| formula | space group | theory | result |
|---|---|---|---|
| Rh4Ni5 | I4/mmm | r2SCAN | Vzz at the Rh nucleus 0.59 ×10²¹ V/m²; asymmetry parameter η of the Rh EFG tensor 0.05 |
| PdRhLa2Ge4 | Amm2 | r2SCAN | Vzz at the Rh nucleus -2.13 ×10²¹ V/m²; asymmetry parameter η of the Rh EFG tensor 0.85; Vzz at the Pd nucleus -3.06 ×10²¹ V/m²; asymmetry parameter η of the Pd EFG tensor 0.69; size of the Pd NMR quadrupolar coupling CQ 48.9 MHz; highest ν_NQR(Pd) 13.6 MHz |
| NpTlCs2Cl6 | Pmmn | r2SCAN+U | Vzz at the Cs nucleus -2.87 ×10²¹ V/m²; asymmetry parameter η of the Cs EFG tensor 0.74; size of the Cs NMR quadrupolar coupling CQ 0.238 MHz; highest ν_NQR(Cs) 0.048 MHz; Vzz at the Tl nucleus 4.98 ×10²¹ V/m²; asymmetry parameter η of the Tl EFG tensor 0.66 |
| ZrY2Cs2S6 | C2/m | r2SCAN+rVV10 | Vzz at the Zr nucleus -0.60 ×10²¹ V/m²; asymmetry parameter η of the Zr EFG tensor 0.91; size of the Zr NMR quadrupolar coupling CQ 2.56 MHz; highest ν_NQR(Zr) 0.687 MHz |
| Zn2AsAt | I-42d | r2SCAN+rVV10 | Vzz at the Zn nucleus -12.5 ×10²¹ V/m²; asymmetry parameter η of the Zn EFG tensor 0.35; size of the Zn NMR quadrupolar coupling CQ 36.9 MHz; highest ν_NQR(Zn) 10.8 MHz; Vzz at the As nucleus 0.83 ×10²¹ V/m²; asymmetry parameter η of the As EFG tensor 0.00 |
| Pt5CoSc6 | Cmmm | r2SCAN | Vzz at the Co nucleus -0.44 ×10²¹ V/m²; asymmetry parameter η of the Co EFG tensor 0.41; size of the Co NMR quadrupolar coupling CQ 4.46 MHz; highest ν_NQR(Co) 0.939 MHz |
| Zn6Ti5Sc | C2/m | r2SCAN | Vzz at the Sc nucleus 0.45 ×10²¹ V/m²; asymmetry parameter η of the Sc EFG tensor 0.36; size of the Sc NMR quadrupolar coupling CQ 2.40 MHz; highest ν_NQR(Sc) 0.508 MHz |
| Al2CaSiN4 | Pmn21 | r2SCAN | Vzz at the Ca nucleus -2.22 ×10²¹ V/m²; asymmetry parameter η of the Ca EFG tensor 0.64; size of the Ca NMR quadrupolar coupling CQ 2.19 MHz; highest ν_NQR(Ca) 0.449 MHz; Vzz at the Al nucleus 1.37 ×10²¹ V/m²; asymmetry parameter η of the Al EFG tensor 1 |
| EuTl2P4O12 | I-4 | r2SCAN | Vzz at the P nucleus -8.11 ×10²¹ V/m²; asymmetry parameter η of the P EFG tensor 0.59 |
| C17H14AgClN2O5 | P21/m | r2SCAN+rVV10 | Vzz at the Ag nucleus -22.6 ×10²¹ V/m²; asymmetry parameter η of the Ag EFG tensor 0.50; Vzz at the N nucleus -6.09 ×10²¹ V/m²; asymmetry parameter η of the N EFG tensor 0.19; size of the N NMR quadrupolar coupling CQ 3.01 MHz; highest ν_NQR(N) 2.40 MHz |
| AlLa3 | Pm-3m | r2SCAN | Vzz at the La nucleus 16.5 ×10²¹ V/m²; asymmetry parameter η of the La EFG tensor 0.00; size of the La NMR quadrupolar coupling CQ 82.2 MHz; highest ν_NQR(La) 17.6 MHz; Vzz at the Al nucleus 0.00 ×10²¹ V/m² |
| PdNiY2O6 | C2/m | r2SCAN+U | Vzz at the Y nucleus -9.33 ×10²¹ V/m²; asymmetry parameter η of the Y EFG tensor 0.64; Vzz at the Ni nucleus 4.79 ×10²¹ V/m²; asymmetry parameter η of the Ni EFG tensor 0.09; size of the Ni NMR quadrupolar coupling CQ 18.8 MHz; highest ν_NQR(Ni) 9.40 MHz |
| CrCl3·6H2O | C2/c | r2SCAN+U+rVV10 | Vzz at the Cr nucleus 0.69 ×10²¹ V/m²; asymmetry parameter η of the Cr EFG tensor 0.96; size of the Cr NMR quadrupolar coupling CQ 2.50 MHz; highest ν_NQR(Cr) 1.43 MHz |
| Ta3O7F | Cmmm | r2SCAN | Vzz at the F nucleus 11.1 ×10²¹ V/m²; asymmetry parameter η of the F EFG tensor 0.15 |
| Zn11AgY | C2/m | r2SCAN | Vzz at the Y nucleus -1.25 ×10²¹ V/m²; asymmetry parameter η of the Y EFG tensor 0.76; Vzz at the Ag nucleus -2.35 ×10²¹ V/m²; asymmetry parameter η of the Ag EFG tensor 0.98 |
| Ag6Ga | R-3 | r2SCAN | Vzz at the Ag nucleus 0.90 ×10²¹ V/m²; asymmetry parameter η of the Ag EFG tensor 0.60; Vzz at the Ga nucleus 4.50 ×10²¹ V/m²; asymmetry parameter η of the Ga EFG tensor 0.00; size of the Ga NMR quadrupolar coupling CQ 18.6 MHz; highest ν_NQR(Ga) 9.31 MHz |
| CaPb2As2O6 | C2/m | r2SCAN | Vzz at the As nucleus -23.9 ×10²¹ V/m²; asymmetry parameter η of the As EFG tensor 0.52; size of the As NMR quadrupolar coupling CQ 180 MHz; highest ν_NQR(As) 93.9 MHz |
| AcBiV2O8 | I-4m2 | r2SCAN | Vzz at the Bi nucleus 4.07 ×10²¹ V/m²; asymmetry parameter η of the Bi EFG tensor 0.00; size of the Bi NMR quadrupolar coupling CQ 41.5 MHz; highest ν_NQR(Bi) 6.92 MHz; Vzz at the Ac nucleus 4.84 ×10²¹ V/m²; asymmetry parameter η of the Ac EFG tensor 0.00 |
| RhBaPF | P4/nmm | r2SCAN | Vzz at the Ba nucleus -8.09 ×10²¹ V/m²; asymmetry parameter η of the Ba EFG tensor 0.00; size of the Ba NMR quadrupolar coupling CQ 46.2 MHz; highest ν_NQR(Ba) 23.1 MHz; Vzz at the Rh nucleus 0.47 ×10²¹ V/m²; asymmetry parameter η of the Rh EFG tensor 0.00 |
| NiK2Te2 | Immm | r2SCAN+rVV10 | Vzz at the K nucleus 1.57 ×10²¹ V/m²; asymmetry parameter η of the K EFG tensor 0.34; size of the K NMR quadrupolar coupling CQ 2.29 MHz; highest ν_NQR(K) 1.17 MHz; Vzz at the Ni nucleus -11.9 ×10²¹ V/m²; asymmetry parameter η of the Ni EFG tensor 0.02 |
| In5KI6 | C2/m | r2SCAN+rVV10 | Vzz at the K nucleus 0.014 ×10²¹ V/m²; asymmetry parameter η of the K EFG tensor 0.50; size of the K NMR quadrupolar coupling CQ 0.020 MHz; highest ν_NQR(K) 0.010 MHz |
| TaNb6Pd | Pm-3 | r2SCAN | Vzz at the Ta nucleus 0.00 ×10²¹ V/m²; Vzz at the Nb nucleus 11.2 ×10²¹ V/m²; asymmetry parameter η of the Nb EFG tensor 0.22; size of the Nb NMR quadrupolar coupling CQ 86.5 MHz; highest ν_NQR(Nb) 14.4 MHz; Vzz at the Pd nucleus 0.00 ×10²¹ V/m² |
| Pt6CoGe | Fmmm | r2SCAN | Vzz at the Co nucleus -3.40 ×10²¹ V/m²; asymmetry parameter η of the Co EFG tensor 0.94; size of the Co NMR quadrupolar coupling CQ 34.6 MHz; highest ν_NQR(Co) 6.70 MHz; Vzz at the Ge nucleus 3.48 ×10²¹ V/m²; asymmetry parameter η of the Ge EFG tensor 0.91 |
| Pt2SrBa3 | C2/m | r2SCAN+rVV10 | Vzz at the Sr nucleus 0.97 ×10²¹ V/m²; asymmetry parameter η of the Sr EFG tensor 0.27; size of the Sr NMR quadrupolar coupling CQ 7.15 MHz; highest ν_NQR(Sr) 1.18 MHz |